Computed values

r²SCAN run on Sn6SeTe5 (space group C2/m) (remark: without LO-TO splitting) finished: top optical phonon = 125 cm⁻¹
PET-OMat-S (machine-learned potential) run on AgCu2InS4 (space group I-42m) (remark: without LO-TO splitting) finished: top optical phonon = 307 cm⁻¹
GGA-PBEsol run on tetragonal CuAl₃P₂Te₂ (space group P-4m2) (remark: without LO-TO splitting) finished: top optical phonon = 414 cm⁻¹
r²SCAN run on tetragonal Co₂Ni₄AlGe₅ (space group I4/mmm) (remark: without LO-TO splitting) finished: top optical phonon = 298 cm⁻¹
GGA-PBEsol run on CsLi5Bi2 (space group P3m1) (remark: without LO-TO splitting) finished: top optical phonon = 429 cm⁻¹
PET-OMAD-S (machine-learned potential) run on hexagonal Zr₃MoC₂N₂ (space group P-6m2) (remark: without LO-TO splitting) finished: top optical phonon = 683 cm⁻¹
GGA-PBEsol run on monoclinic SrY₂F₈ (space group C2/m), -0.5% uniaxial strain along [001] (remark: without LO-TO splitting) finished: top optical phonon = 452 cm⁻¹
r2SCAN+D3(BJ) run on orthorhombic YSeI (space group Pmmn), -3% biaxial strain in the (001) plane, other dimensions held (remark: without LO-TO splitting) finished: top optical phonon = 241 cm⁻¹
r²SCAN run on monoclinic Ca₂In₃GaTe₈ (space group Pm) (remark: without LO-TO splitting) finished: top optical phonon = 216 cm⁻¹
LDA run on hexagonal TiCu₂ (space group P6/mmm) (remark: without LO-TO splitting) finished: top optical phonon = 256 cm⁻¹
r²SCAN run on monoclinic In₃AlSb₃As (space group Cm) (remark: without LO-TO splitting) finished: top optical phonon = 320 cm⁻¹
GGA-PBEsol run on Ag4TeSe (space group P4mm) (remark: without LO-TO splitting) finished: top optical phonon = 225 cm⁻¹